[ωB97X-D3(BJ)] ligand-exchange intermediate for W(CH3)3F3(g) + Al(CH3)3(g) → W(CH3)4F2(g) + Al(CH3)2F(g), singlet, with both the old and the new bonds: d(Al–F) for the bond formed by the reaction = 1.76 Å, bond order (Mayer) of the Al–F bond formed on going from reactants to products = 0.66
[ωB97X-D3(BJ)] reactant complex (RC) for the ligand-exchange reaction SiH2F2 + AlH3 → SiH3F + AlH2F in the gas phase, singlet: d(Al–F) for the bond formed by the reaction = 2.00 Å, bond order (Mayer) of the Al–F bond formed on going from reactants to products = 0.34
[ωB97X-D3(BJ)] gas-phase ligand-exchange reaction Al(C2H5)F2 + Zn(C2H5)2 → Al(C2H5)2F + Zn(C2H5)F: bond length r(Al–F) (reactant 1, reacting bond) = 1.65 Å, first-reactant Mayer bond order for the Al–F bond that undergoes reaction = 1.10, q_Hirshfeld(Al) in the first reactant = 0.72 e, d(Zn–C) of the reacting bond in the second reactant = 1.96 Å, MBO(Zn–C) for the reacting bond in the second reactant = 0.97, zinc partial charge in reactant 2 (Hirshfeld scheme) = 0.48 e
[ωB97X-D3(BJ)] reactant complex (RC) for the ligand-exchange reaction Mo(CH3)2F4 + Al(CH3)3 → Mo(CH3)3F3 + Al(CH3)2F in the gas phase, singlet: d(Al–F) for the bond formed by the reaction = 1.94 Å, bond order (Mayer) of the Al–F bond formed on going from reactants to products = 0.32